Simulation summary

CaYSe2F [P4/nmm], neutral F vacancy, 30-atom cell, from the pure elements by r2SCAN+D3(BJ)-ATM -> formation energy E$_f$ 4.94 eV
Cu1 Sr1 [Pnma], neutral V$_{Cu}$ center (site 2 of 2), 32-atom cell by r²SCAN -> largest displacement of a host atom 0.236 Å
Au2 Sn1 Sr3 [P4/mmm] by r²SCAN -> formation enthalpy -0.75 eV per atom
TiIn2 [Cmmm], (100) surface, 8.5 Å film by r²SCAN -> mean nearest-neighbour distance 2.936 Å, extent of the slab's atomic coordinates along the surface normal 7.922 Å, minimum interatomic distance 2.833 Å